First-principles data

Task: estimate the LAK with a full core hole on r2SCAN geometries result for an O atom (neighbours Ga at 1.81 Å (which has 4 O), Zn at 1.86 Å (3 O), Zn at 2.03 Å (4 O); 3.14 Å from the defect) at an O vacancy (charge 0; the missing O was bonded to 1 In, 1 Ga and 1 Zn; nearest metals In at 1.6 Å, Ga at 1.7 Å, Zn at 2.2 Å, Zn at 3.0 Å and Ga at 3.6 Å) in amorphous InGaZnO₄ (broadening = 1 eV, energy calibrated to expt. ZnO peak) (remark: such values missed their lab check; a learned potential made the glass).
Answer: E_onset (O K-edge, σ = 0.25 Mb) 531.73 eV, centre of gravity of the oxygen K-edge X-ray absorption spectrum over 528–548 eV 538.65 eV, O K-edge XANES peak energy (peak 1 of 2) 534.4 eV and O K-edge absorption peak energy (2nd of 2 peaks) 545.3 eV